Calculated properties

Cl/β-Si3N4(10-10) (4.5 adatoms per nm² on the initially bare surface), periodic surface cell, 1.32 nm² in area; r2SCAN+rVV10 (remark: a rebuilt layer, which a real surface needn't reach); mean Bader charge (added Cl bonded to 1 Si): -0.77 e; mean Cl-Si bond length (added Cl bonded to 1 Si): 2.033 Å